HSE06 hybrid DFT predicts that antimony on the tellurium site (Sb_Te) (site 1 of 2) in ScInTe2 [R3m] (1 in 14) has a substitutional energy of 1.37 eV.
PBEsol+DMFT gives a 2D slab of NiSe (nickel selenide) [R-3m] (1 layer) a calculated band gap of 0.00 eV.
SevenNet-0 (machine-learned potential) predicts that LaAlF6 [Fm-3m] has a mean atomic volume of 18.0 Å³ per atom.
r2SCAN meta-GGA gives neutral antisite aluminum on the molybdenum sublattice (Al_Mo) in Ti3Mo2Al [P4/mmm] (24-atom cell, from the pure elements) a ΔEf of -1.13 eV.
r2SCAN+SOC predicts that V2AuS4(110) surface [Imm2] (15.3 Å film) (remark: doubtful: it includes the strain energy of another functional's geometry) has a surface energy per unit area of 0.93 J/m2.
r2SCAN+SOC predicts that TiSn2TaSe8 [C2/m] has a D(E) averaged from about 0.4 eV below to about 0.4 eV above EF of 0.317 states/eV per atom.
DFT (PBEsol) predicts that KAuCl2(010) surface [C2/m] (14.8 Å film) has an EA of 2.53 eV.
DFT (PBEsol) gives Ta2Au [P-1] (remark: doubtful: it relaxed to a cell whose proportions differ from the given one's by over 8%) a mean atomic volume of 17.4 Å³ per atom.
HSE06 hybrid DFT predicts that BaAu3Ge [P4/nmm] has a B0 of 70 GPa.
r2SCAN meta-GGA gives ordered Zr0.5Ti0.5O2(001) surface [C2/m] (14.4 Å film) a surface energy per unit area of 1.39 J/m2.
DFT (PBEsol) predicts that Zr3NbN4 [R-3m] has a heat of formation of -1.74 eV/atom.
HSEsol gives a (110) film of Zr2TaFe (about 9 Å thick) (remark: doubtful) a work function φ of 3.98 eV.
PET-OMat-S (machine-learned potential) gives Hf2CoN2(001) surface [I4/mmm] (11.6 Å film) a surface energy per unit area of 1.28 J/m2.
rVV10 gives a sheet of TeSe2 [R-3m] (2 layers) an ionization energy of 5.73 eV.
DFT (PBEsol) predicts that CaPtAl(100) surface [P4/nmm] (10.5 Å film) has a D(E) averaged from about 0.2 eV below to about 0.2 eV above EF of 0.594 states/eV per atom.
r2SCAN meta-GGA predicts that gold on the silicon site (Au_Si) (site 2 of 2) in two-layer pseudowollastonite (calcium metasilicate) [C2/c] (1 in 6) has a calculated widest gap in the density of states around EF of 2.929 eV and a calculated E_gap (HOMO-LUMO) of 0.594 eV.
HISS gives InGa4NAs4(11-20) surface [R3m] (5.9 Å film) (remark: doubtful: it includes the strain energy of another functional's geometry) a surface energy per unit area of 0.77 J/m2.
WC gives SrBiAsS6 [P312] a mean atomic volume of 25.6 Å³ per atom.
HSE06 hybrid DFT predicts that the (100) surface of Cd4AsSe2I [I-42m] (15.6 Å film) has an EA of 3.75 eV.
r2SCAN+SOC gives Ta7MoSi4 [Imma] (far pair) a D(E) averaged from about 0.4 eV below to about 0.4 eV above EF of 0.544 states/eV per atom and a pair interaction energy (negative = attractive) of -0.022 eV.
DFT-LDA gives a neutral Ge vacancy (site 2 of 6) in Ge11Si [P1] (36-atom cell, Ge-rich) (remark: doubtful: it includes the strain energy of another functional's geometry) a ΔEf of 3.06 eV.
r2SCAN+rVV10 predicts that MgCoO3(0001) surface [R-3] (9.0 Å film) has a net magnetic moment μ of 0.20 Bohr magnetons per atom.
DFT (PBEsol) gives MgY2Sc [P4mm] a B0 of 44 GPa.
DFT (PBEsol) gives SrScAgTe3(001) surface [P21/m] (9.5 Å film) a surface energy per unit area of 0.30 J/m2.